With LDA+U, we obtain for F₃MnNa (space group Pm-3m) a total magnetic moment per atom of 0.0 μ_B/atom.

With GGA-PBEsol, we obtain for Ca2RuSnO6 (space group I4/m) a total magnetic moment per atom of 0.2 μ_B/atom.

With r²SCAN, we obtain for Co2PtNi5 (space group P4/mmm) a total magnetic moment per atom of 1.0 μ_B/atom.

Calculations on cubic NiO (+1.5% biaxial strain parallel to (001)) with LDA (VWN) (remark: not the ground state) yield a total magnetic moment per atom of 0.0 μ_B/atom.

With rev-vdW-DF2, we obtain for Mo₃Te₈V (space group P-6m2) (+3% biaxial strain parallel to (0001)) a total magnetic moment per atom of 0.1 μ_B/atom.

Calculations on Mn3Co2Ni (space group P4/mmm) (+1.6% biaxial strain in the (001) plane) with LDA (VWN) yield a total magnetic moment per atom of 2.1 μ_B/atom.

Calculations on O'3-NaNiO₂ (space group C2/m) with GGA-PBE (remark: not the ground state) yield a total magnetic moment per atom of 0.0 μ_B/atom.

Calculations on CrLaO₆Te (space group P-31c) (+2.25% [11-20] uniaxial strain, lateral dimensions fixed) with r²SCAN yield a total magnetic moment per atom of 0.3 μ_B/atom.